crystal  case  theory  remark  NN distance around Fe [Å]
interstitial Fe in amorphous Si₃N₄  charge state q = 0, lowest-energy site per supercell, averaged over supercells  DFT-r2SCAN  this method missed its lab check; a learned potential made the glass; the guest binds to a flaw of the glass in some cells; charge or spin leaves the guest in some cells; an electronic state is unsure  2.00